Simulation summary

monoclinic Li2Rb2Te4Zr in C2, no. 5, Li(Zr)⁰ center, supercell of 36 atoms
functional: r2SCAN+D3(BJ)
net spin moment of the cell: 1 μB
largest spin moment on one atom: 0.164 μB

Ca3CoMnO6 in R-3c, neutral O vacancy, 44-atom cell
functional: r2SCAN+rVV10
net spin moment of the cell: 24 μB
largest spin moment on one atom: 3.067 μB